| Compound | Symmetry | Method | Remark | Formation energy [eV per atom] |
|---|---|---|---|---|
| Cu4TiTe4 | I-42m | SCAN | doubtful: it includes the strain energy of another functional's geometry | -0.33 |
| BeZnS2 | Pmc21 | GGA-PBEsol | - | -0.95 |